crystal  space group  theory  formation energy per atom [eV atom⁻¹]
SnSe3  P21/m  r2SCAN+rVV10  -0.18
tetragonal GaZnPt  P4₂/mmc, tetragonal  MS2  -0.45
monoclinic Ga₂Ca₃N₄  C2/c, monoclinic  r²SCAN  -0.93
monoclinic Bi₂Sr₃Se₆  C2/m, monoclinic  r²SCAN  -1.46
orthorhombic SnCdN₂  Pmc2₁, orthorhombic  r²SCAN  0.13
AgSi15C16  Cm  r²SCAN  -0.08
orthorhombic InSmS₃  Pmc2₁, orthorhombic  HSE06  -1.50
PrY11In12S36  Pm  HSE06+D3  -1.48
LuNi2Ge2  I4/mmm  r2SCAN+rVV10  -0.67
tetragonal Y₃Se₄  I4/mmm, tetragonal  r²SCAN  -2.14
cubic Fe₃CuSr₄O₁₂  Im3̄m, cubic  r2SCAN+U  -2.05
orthorhombic GaMg₂SbN₄  Pmn2₁, orthorhombic  r²SCAN  -0.56
orthorhombic AlMoGe  F222, orthorhombic  r²SCAN  -0.24
orthorhombic MgCu₂SiSe₄  Pmn2₁, orthorhombic  HSEsol  -0.70
monoclinic Ti₇CrS₂₄  Cm, monoclinic  r2SCAN+rVV10  -1.08
VFe3Al2  P-3m1  r²SCAN  -0.20